hybrid DFT (HSE06) predicts that V$_5$RhSi$_2$ in P$\bar{4}$m2 (remark: doubtful: it includes the strain energy of another functional's geometry) has a formation energy from the elements of -0.69 eV atom⁻¹.